First-principles data

| Crystal | Symmetry | Theory | Result |
|---|---|---|---|
| AgCoB | No. 129 | r²SCAN | ρ_calc 8.652 g/cm^3; mean NN distance 2.111 Å; unit-cell parameter a 3.596 Å; unit-cell edge length c 5.273 Å; mean distance between the silver site and the 14 closest atoms 2.769 Å |
| Hg5S4Te | No. 119 | PBEsol | ρ_calc 7.729 g/cm^3; mean NN distance 2.579 Å; unit-cell parameter a 4.260 Å; unit-cell edge length c 29.81 Å; mean distance between the mercury site and the 4 closest atoms 2.602 Å |
| TaRu2Al3 | No. 99 | r²SCAN | ρ_calc 8.925 g/cm^3; mean NN distance 2.577 Å; unit-cell parameter a 3.070 Å; unit-cell edge length c 9.159 Å; mean distance between the ruthenium site and the 12 closest atoms 2.743 Å |
| SbInS3 | No. 161 | PBEsol | ρ_calc 4.577 g/cm^3; mean NN distance 2.563 Å; unit-cell parameter a 6.835 Å; unit-cell edge length c 17.90 Å; mean distance between the sulfur site and the 3 closest atoms 2.627 Å |